{"formula": "Lu3O4F", "sg": "R-3m", "xc": "GGA-PBE", "net spin moment [μ_B/atom]": 0.00}
{"formula": "LiVF4", "sg": "P2_1/c", "xc": "r2SCAN+U", "remark": "the magnetic order is undecided", "net spin moment [μ_B/atom]": 0.33}
{"formula": "Rb2InCrCl6", "sg": "P2_1/c", "xc": "r2SCAN+U", "net spin moment [μ_B/atom]": 0.00}
{"formula": "Ti2Fe3P", "sg": "P6_3/mmc", "xc": "r²SCAN", "net spin moment [μ_B/atom]": 0.77}
{"formula": "LiAu2As", "sg": "Cmme", "xc": "r²SCAN", "net spin moment [μ_B/atom]": 0.00}
{"formula": "Ti8W3Rh5", "sg": "Pm-3m", "xc": "r²SCAN", "net spin moment [μ_B/atom]": 0.00}
{"formula": "La4N2S3", "sg": "Pnnm", "xc": "HSE", "net spin moment [μ_B/atom]": 0.00}
{"formula": "CaNi2GeAs", "sg": "P4/nmm", "xc": "r2SCAN+rVV10", "net spin moment [μ_B/atom]": 0.00}